First-principles data

chalcopyrite SnZnN2 (I-42d), (001) in-plane biaxial strain of +0.5% | r2SCAN+D3(BJ) | energy difference ΔE with respect to the unstrained lattice 0.349 meV per atom | average in-plane stress (σxx + σyy)/2 (tensile > 0) 0.833 GPa